Computed values

Q: What does HSE give for Gd₂Pd₂O₅ (No. 84)?
A: The calculated VBM–CBM gap is 2.95 eV.

Q: What does r2SCAN+rVV10 give for K₄NaCuAs₂ (No. 194)?
A: The calculated VBM–CBM gap is 0.56 eV.

Q: What does r²SCAN give for HfMn₆Sn₆ (No. 191)?
A: The calculated VBM–CBM gap is 0.00 eV.

Q: What does HSE give for NiTh(PO₄)₂ (No. 164)?
A: The calculated VBM–CBM gap is 5.97 eV.

Q: What does HSE give for Li₂Mn₂OF₆ (No. 2)?
A: The calculated VBM–CBM gap is 3.52 eV.

Task: estimate the r²SCAN result for Ba2MgSbO6 (Fm-3m).
Answer: calculated VBM–CBM gap 0.00 eV

Task: estimate the r2SCAN+rVV10 result for Fr2H2Po (C2/c).
Answer: calculated VBM–CBM gap 2.41 eV

Q: What does HSE give for Zn₂HfF₈ (No. 12)?
A: The calculated VBM–CBM gap is 7.20 eV.

Q: What does HSE give for La₃YO₆ (No. 206)?
A: The calculated VBM–CBM gap is 4.52 eV.

Q: What does r²SCAN give for NdPS (No. 62) (remark: 4f levels left out)?
A: The calculated VBM–CBM gap is 0.49 eV.

Task: estimate the r²SCAN result for PbNbF6 (C2/m).
Answer: calculated VBM–CBM gap 0.66 eV

Task: estimate the HSE result for GaV₃O₈ (No. 8).
Answer: calculated VBM–CBM gap 1.80 eV

Task: estimate the HSE result for Cs₃AlTe₃ (No. 14).
Answer: calculated VBM–CBM gap 3.07 eV

Task: estimate the GW (G0W0@r2SCAN) result for Sr₂Ti₃O₈ (No. 12).
Answer: calculated VBM–CBM gap 4.95 eV

Q: What does HSE give for CsKPtP2 (Cmcm)?
A: The calculated VBM–CBM gap is 1.49 eV.

Q: What does HSE give for Tl2IBr3 (Ibam)?
A: The calculated VBM–CBM gap is 2.41 eV.

Task: estimate the r2SCAN+U+rVV10 result for RbHg₂MnBr₈ (No. 2).
Answer: calculated VBM–CBM gap 0.47 eV

Q: What does HSE give for potassium nitrate-IV?
A: The calculated VBM–CBM gap is 5.48 eV.

Q: What does GW (G0W0@r2SCAN) give for Sr₂Pt₃O₈ (No. 166)?
A: The calculated VBM–CBM gap is 2.59 eV.

Task: estimate the HSE result for LiFe(AsO₄)(OH) (No. 2).
Answer: calculated VBM–CBM gap 4.05 eV

Q: What does r²SCAN give for Ba₂Zn₂SbAsF₂ (No. 99)?
A: The calculated VBM–CBM gap is 0.13 eV.

Q: What does r2SCAN+U give for CuPdPt₂O₆ (No. 65)?
A: The calculated VBM–CBM gap is 0.10 eV.

Task: estimate the r2SCAN+U result for Rb₂InPuBr₆ (No. 14).
Answer: calculated VBM–CBM gap 1.58 eV

Task: estimate the r2SCAN+rVV10 result for KLiPa₂Se₅ (No. 140).
Answer: calculated VBM–CBM gap 0.06 eV